First-principles data

With LAK on r2SCAN geometries, we obtain for an O atom (bonded to 1 In, 1 Ga and 1 Zn at 1.86 to 2.06 Å) in a-InGaZnO₄ (cooling rate 270 K/ps) (pristine, quenched model 7) (remark: such values missed their lab check; a learned potential made the glass) a ¹⁷O quadrupolar coupling constant C_Q of 3.21 MHz.